| Compound | Case | Theory | Remark | Minimum bond distance r_min(Mo–N) [Å] | Longest Mo–N bond length [Å] | Height h above the top non-H atom of the adsorbate-free slab [Å] |
|---|---|---|---|---|---|---|
| am-SiO2 with a surface F concentration of 4.1 at./nm² | Mo atom (bonded to 4 N) of intact adsorbed Mo(NtBu)2(NMe2)2, surface concentration Γ = 0.69 nm⁻² | r2SCAN+rVV10 | one small patch, and a learned potential made the glass; the surface is metastable, as it has a lower form | 1.74 | 2.22 | 1.3 |